DFT results

reaction Ru(C2H5)Cp(CO)2* + H* → RuCp(CO)2* + C2H6* on Ru(10-11) by harmonic transition-state theory on optB88-vdW//rev-vdW-DF2 (remark: the same calculation in rev-vdW-DF2 missed its lab check on barriers; the barrier may be far too high, as the path may not begin at the reactant's lowest pose) => log10 of the forward rate constant in s⁻¹ at 200 °C, per site at unit coverages -4.4, log10 of the forward rate constant in s⁻¹ at 300 °C, per site at unit coverages -1.2, log10 of the forward rate constant in s⁻¹ at 400 °C, per site at unit coverages 1.0, log10 of the site-normalized backward rate constant in s⁻¹ at unit coverages, 300 °C -10.2
fragmentation of adsorbed Ni(PF₃)₃ into Ni(PF₃)₂ and PF₃ adspecies on Al-terminated NiAl(100) by harmonic transition-state theory on r2SCAN+rVV10//rev-vdW-DF2 (remark: the same calculation in rev-vdW-DF2 missed its lab check on barriers; only an estimate, as no saddle converged) => log₁₀ of the forward rate constant k_f (s⁻¹) at 200 °C 4.3, log₁₀ of the forward rate constant k_f (s⁻¹) at 300 °C 6.0, log₁₀ of the forward rate constant k_f (s⁻¹) at 400 °C 7.2, log10 of the site-normalized backward rate constant in s⁻¹ at unit coverages, 300 °C -15.3
CHCCHCHCHC* → CHCCH* + CHCHC* on N/Ti-terminated TiN(100) by harmonic transition-state theory on RPBE//rev-vdW-DF2 => log₁₀ of the forward rate constant k_f (s⁻¹) at 200 °C -2.8, log₁₀ of the forward rate constant k_f (s⁻¹) at 300 °C 0.0, log₁₀ of the forward rate constant k_f (s⁻¹) at 400 °C 2.0, log10 of the site-normalized backward rate constant in s⁻¹ at unit coverages, 300 °C 6.8
RuO(OH)* → RuO* + OH* on Al/Ru-terminated RuAl(110) by harmonic transition-state theory on optB88-vdW//rev-vdW-DF2 (remark: the same calculation in rev-vdW-DF2 missed its lab check on barriers) => log₁₀ of the forward rate constant k_f (s⁻¹) at 200 °C 6.4, log₁₀ of the forward rate constant k_f (s⁻¹) at 300 °C 7.6, log₁₀ of the forward rate constant k_f (s⁻¹) at 400 °C 8.4, log10 of the site-normalized backward rate constant in s⁻¹ at unit coverages, 300 °C 9.0
elementary step CH₄* + * → CH₃* + H* on Ni₂Al₃(10-11) with Al termination by harmonic transition-state theory on r2SCAN+rVV10//rev-vdW-DF2 (remark: the same calculation in rev-vdW-DF2 missed its lab check on barriers) => log₁₀ of the forward rate constant k_f (s⁻¹) at 200 °C -0.6, log₁₀ of the forward rate constant k_f (s⁻¹) at 300 °C 1.2, log₁₀ of the forward rate constant k_f (s⁻¹) at 400 °C 2.5, log10 of the site-normalized backward rate constant in s⁻¹ at unit coverages, 300 °C -2.1, base-10 logarithm of the reactive sticking coefficient at 300 °C -9.9
reaction HfH(cyclo[CCHCHCHCH])(NH)* → HfH(cyclo[CCHCHCHCH])* + NH* on Hf/N-terminated HfN(100) by harmonic transition-state theory on r2SCAN+rVV10//rev-vdW-DF2 (remark: the same calculation in rev-vdW-DF2 missed its lab check on barriers) => log₁₀ of the forward rate constant k_f (s⁻¹) at 200 °C -10.8, log₁₀ of the forward rate constant k_f (s⁻¹) at 300 °C -6.8, log₁₀ of the forward rate constant k_f (s⁻¹) at 400 °C -3.9, log10 of the site-normalized backward rate constant in s⁻¹ at unit coverages, 300 °C 9.9
H dissociation step SiH₃N(C(CH₃)(NCH(CH₃)₂))(CH(CH₃)₂)(ad) → SiH₂N(C(CH₃)(NCH(CH₃)₂))(CH(CH₃)₂)(ad) + H(ad) on the Co/Si-terminated CoSi₂(110) slab by harmonic transition-state theory on rev-vdW-DF2 (remark: this method missed its lab check on barriers; a lower, chelated state may have been missed; it probably has a faster way to split) => log₁₀ of the forward rate constant k_f (s⁻¹) at 200 °C 8.9, log₁₀ of the forward rate constant k_f (s⁻¹) at 300 °C 9.9, log₁₀ of the forward rate constant k_f (s⁻¹) at 400 °C 10.6
surface reaction WO(OH)Cl₂* + H* ⟶ WOCl₂* + H₂O* on the W(110) slab by harmonic transition-state theory on RPBE//rev-vdW-DF2 (remark: the path's real top is probably higher; only an estimate, as no saddle converged; further bonds break past the saddle) => log10 of the forward rate constant in s⁻¹ at 200 °C, per site at unit coverages -3.7, log10 of the forward rate constant in s⁻¹ at 300 °C, per site at unit coverages -0.9, log10 of the forward rate constant in s⁻¹ at 400 °C, per site at unit coverages 1.1, log10 of the site-normalized backward rate constant in s⁻¹ at unit coverages, 300 °C 8.5
reaction NH* → H* + N* on Al/Cu-terminated θ-CuAl2(101) by harmonic transition-state theory on r2SCAN+rVV10//rev-vdW-DF2 (remark: the same calculation in rev-vdW-DF2 missed its lab check on barriers) => log₁₀ of the forward rate constant k_f (s⁻¹) at 200 °C -0.3, log₁₀ of the forward rate constant k_f (s⁻¹) at 300 °C 2.1, log₁₀ of the forward rate constant k_f (s⁻¹) at 400 °C 3.8
bond scission in Mo(PF₃)₂* to give Mo(PF₃)* and PF₃* on a β-Mo₂N(001) slab terminated by Mo and N atoms by harmonic transition-state theory on RPBE//rev-vdW-DF2 (remark: the barrier may be far too high, as the path may not begin at the reactant's lowest pose; no saddle, as the path falls straight to the products) => log₁₀ of the forward rate constant k_f (s⁻¹) at 200 °C 6.8, log₁₀ of the forward rate constant k_f (s⁻¹) at 300 °C 7.9, log₁₀ of the forward rate constant k_f (s⁻¹) at 400 °C 8.7, log10 of the site-normalized backward rate constant in s⁻¹ at unit coverages, 300 °C 8.0
surface dissociation step H₂(ad) → 2 H(ad) on rhodium(100) by harmonic transition-state theory on rev-vdW-DF2 (remark: this method missed its lab check on barriers; it probably has a faster way to split; no saddle was found on the path) => log₁₀ of the forward rate constant k_f (s⁻¹) at 200 °C 12.6, log₁₀ of the forward rate constant k_f (s⁻¹) at 300 °C 12.7, log₁₀ of the forward rate constant k_f (s⁻¹) at 400 °C 12.8, log10 of the site-normalized backward rate constant in s⁻¹ at unit coverages, 300 °C 7.0, base-10 logarithm of the reactive sticking coefficient at 300 °C 0.0
the reaction SiHCl3* → SiHCl2* + Cl* on Si-terminated PtSi(011) (axes b < a < c) precovered with 15.8 Si per nm², 1.58 nm² cell by harmonic transition-state theory on r2SCAN+rVV10//rev-vdW-DF2 (remark: the same calculation in rev-vdW-DF2 missed its lab check on clean surfaces' barriers; the search may have missed a lower arrangement of the layer; the saddle is mainly another motion than the bond's breaking) => log₁₀ of the forward rate constant k_f (s⁻¹) at 200 °C 5.9, log₁₀ of the forward rate constant k_f (s⁻¹) at 300 °C 7.0, log₁₀ of the forward rate constant k_f (s⁻¹) at 400 °C 7.8, base-10 logarithm of the reactive sticking coefficient at 300 °C -5.4
the reaction MoO2I2* + BH2* → MoO2I* + BH2I* on Mo(111) by harmonic transition-state theory on optB88-vdW//rev-vdW-DF2 (remark: the same calculation in rev-vdW-DF2 missed its lab check on barriers; a bond is so stretched that an adsorbate may be little more than its pieces; the path's real top is probably higher; only an estimate, as no saddle converged) => log10 of the forward rate constant in s⁻¹ at 200 °C, per site at unit coverages -22.9, log10 of the forward rate constant in s⁻¹ at 300 °C, per site at unit coverages -16.3, log10 of the forward rate constant in s⁻¹ at 400 °C, per site at unit coverages -11.6
the reaction Al(C2H5)3* → Al(C2H5)2* + C2H5* on Al/Rh-terminated RhAl(110) precovered with 3.0 CH2CHCH2 per nm², 1.01 nm² cell by harmonic transition-state theory on optB88-vdW//rev-vdW-DF2 (remark: the same calculation in rev-vdW-DF2 missed its lab check on clean surfaces' barriers; it may split as it lands; the barrier may be too high, as the path starts above the reactants' lowest state; no saddle was found on the path; may be too fast, as any rise to the separated fragments isn't counted) => log₁₀ of the forward rate constant k_f (s⁻¹) at 200 °C 6.3, log₁₀ of the forward rate constant k_f (s⁻¹) at 300 °C 7.4, log₁₀ of the forward rate constant k_f (s⁻¹) at 400 °C 8.2
the reaction SiHF3* → SiHF2* + F* on Si-terminated Mo5Si3(110) by harmonic transition-state theory on r2SCAN+rVV10//rev-vdW-DF2 (remark: the same calculation in rev-vdW-DF2 missed its lab check on barriers) => log₁₀ of the forward rate constant k_f (s⁻¹) at 200 °C 1.8, log₁₀ of the forward rate constant k_f (s⁻¹) at 300 °C 3.5, log₁₀ of the forward rate constant k_f (s⁻¹) at 400 °C 4.6, log10 of the site-normalized backward rate constant in s⁻¹ at unit coverages, 300 °C -2.9, base-10 logarithm of the reactive sticking coefficient at 300 °C -9.5
splitting of surface-bound CH₃CH(CH₃)OH into surface-bound CH₃CH(CH₃)O and H on the iridium (111) surface already carrying 1.9 cyclopentadienyl ligands per square nanometer, supercell area of 1.61 nm² by harmonic transition-state theory on r2SCAN+rVV10//rev-vdW-DF2 (remark: the same calculation in rev-vdW-DF2 missed its lab check on clean surfaces' barriers; the layer has a lower arrangement that the search missed; may be too fast, as any rise to the separated fragments isn't counted) => log₁₀ of the forward rate constant k_f (s⁻¹) at 200 °C 7.3, log₁₀ of the forward rate constant k_f (s⁻¹) at 300 °C 8.2, log₁₀ of the forward rate constant k_f (s⁻¹) at 400 °C 8.8